Simulation summary

At the rev-vdW-DF2 level, β-GaS (P63/mmc) (-0.75% strain applied along the [11-20] axis) (remark: doubtful) shows a mean electron effective mass of 0.40 electron masses.

According to r²SCAN, Lu2Si2O7 (C2/m) has a mean electron effective mass of 0.48 electron masses.

At the r2SCAN+SOC level, Sc3LuC3 (Cc) shows a mean electron effective mass of 0.21 electron masses.

According to r²SCAN, Rb2TeCl4Br2 (I4/mmm) (+0.8% strain applied along the [110] axis) has a mean electron effective mass of 0.53 electron masses.

At the OFR2 level, V2HgO6 (Amm2) shows a mean electron effective mass of 1.06 electron masses.

At the WC level, TlCs2Cl5 (I4mm) (+1.5% strain applied along the [110] axis) shows a mean electron effective mass of 0.74 electron masses.

According to vdW-DF, HfSnZn2O6 (R3) has a mean electron effective mass of 0.28 electron masses.

According to mBEEF, AuSrTeF (P4/nmm) has a mean electron effective mass of 0.24 electron masses.